{"compound": "CrB4", "space_group": "Immm, #71", "system": "(110) surface plane, 9.7 Å slab", "method": "GGA-PBE", "remark": "doubtful", "workfunction [eV]": 5.2}
{"compound": "ordered Hf0.4Zr0.2Ti0.4N", "space_group": "Imm2, #44", "method": "GGA-PBE", "E_form [eV atom⁻¹]": -1.7}
{"compound": "LaRhSi3", "space_group": "I4mm, #107", "system": "(100) surface plane, 6.4 Å slab", "experimental value": "bulk LaRhSi3 (tI10 (BaNiSn3 type), I4mm): band gap 0 eV (a metal, no gap)", "method": "rev-vdW-DF2", "calculated energy gap [eV]": 0.0}
{"compound": "ordered Si1.5Ge0.5C", "space_group": "I-4m2, #119", "method": "GGA-PBEsol", "a [Å]": 3.266, "c-axis length [Å]": 14.85, "crystal density [g/cm^3]": 3.795, "average nearest-neighbor distance ⟨d_NN⟩ [Å]": 1.992, "shortest interatomic contact [Å]": 1.922}
{"compound": "Fe2O3", "space_group": "R-3c, #167", "system": "(0001) surface plane, 6.6 Å slab", "experimental value": "Fe2O3 (α, R-3c): work function 5.4 eV (single crystal, (0001) face, polished and annealed)", "method": "GGA-PBEsol", "workfunction [eV]": 4.1}
{"compound": "Ba4I7Cl", "space_group": "Pm", "method": "PET-OMAD-S (machine-learned potential)", "E_form [eV atom⁻¹]": -2.0}
{"compound": "CdCl2", "space_group": "P-4m2, #115", "system": "2D sheet, number of layers: 1", "method": "PBE0@PBE", "ionization energy [eV]": 9.3}
{"compound": "rock salt SrS", "system": "(001) surface plane, 9.0 Å slab", "method": "HSE06@PBE", "conduction band minimum below the vacuum level [eV]": 1.6}
{"compound": "ordered Mg0.8Zn0.2O", "system": "film, in (100) orientation,, roughly 13 Å in thickness, corresponding to a {211} face of the cubic parent", "method": "PBE+D3(BJ)", "ionization energy [eV]": 4.3}
{"compound": "Pb3C2Ge", "space_group": "C2221", "method": "PET-OMat-S (machine-learned potential)", "volume per atom [Å3/atom]": 23}
{"compound": "LiF", "system": "(001) surface plane, 9.8 Å slab", "experimental value": "bulk LiF (Fm-3m): band gap 13.7 eV (single crystal, direct)", "method": "HSE06+D3(BJ)", "calculated minimum direct band gap [eV]": 8.542}
{"compound": "ordered Zr0.5Ti0.5GeSi", "space_group": "C2, #5", "system": "(100) surface plane, 4.4 Å slab", "method": "PET-MAD-S 1.6 (machine-learned potential)", "surface energy σ [J m⁻²]": 1.2}
{"compound": "WGeSi", "space_group": "Cmmm, #65", "method": "GGA-PBE", "DOS within ~0.2 eV of E_F [states/eV per atom]": 0.194}
{"compound": "C15 NbCo2", "system": "V_Nb⁰ center, 24-atom supercell", "method": "GGA-PBE", "remark": "doubtful", "net μ_spin per cell [μB]": 3.391}
{"compound": "Al2InGa3N6", "space_group": "P31m", "method": "GGA-PBEsol", "polycrystalline shear wave velocity [km s⁻¹]": 4.260, "Debye temperature from elastic wave velocities [K]": 622.9}
{"compound": "TaTiB2", "space_group": "R-3m, #166", "method": "AM05", "calculated energy gap [eV]": 0.0}
{"compound": "FeNi2", "space_group": "I4/mmm, #139", "system": "(110) surface plane, 7.1 Å slab", "method": "SevenNet-l3i5 (machine-learned potential)", "surface energy σ [J m⁻²]": 2.0}
{"compound": "NaMoO2", "space_group": "R-3m, #166", "system": "(11-20) surface plane, 4.2 Å slab", "method": "GGA-PBEsol", "workfunction [eV]": 2.5}
{"compound": "ZnSiN2", "space_group": "P3m1", "system": "(11-20) surface, 7.6 Å film", "method": "GGA-PBEsol", "surface energy σ [J m⁻²]": 1.2}
{"compound": "PtPdSi2", "space_group": "P2_1/m, #11", "system": "(010) surface plane, 7.1 Å slab", "method": "SevenNet-l3i5 (machine-learned potential)", "surface energy σ [J m⁻²]": 1.2}
{"compound": "Ge3Si3N8", "space_group": "C2", "system": "neutral N vacancy (site 2 of 4), 28-atom cell", "method": "GGA-PBE", "calculated largest energy gap near the Fermi level [eV]": 0.773, "calculated ε(lowest unoccupied) − ε(highest occupied) [eV]": 0.000}
{"compound": "AlBN2", "space_group": "P3m1, #156", "system": "(11-20) surface plane, 8.6 Å slab", "method": "HSE06@PBE", "calculated minimum direct band gap [eV]": 3.916}
{"compound": "In3Se2S", "space_group": "Cm", "method": "PET-OMAD-S+D3(BJ) (machine-learned potential)", "volume per atom [Å3/atom]": 26}
{"compound": "ordered InSe0.5S0.5", "space_group": "P3m1, #156", "system": "2D sheet, 4L", "method": "PBEsol+D3(BJ)", "remark": "doubtful", "conduction band minimum below the vacuum level [eV]": 5.3}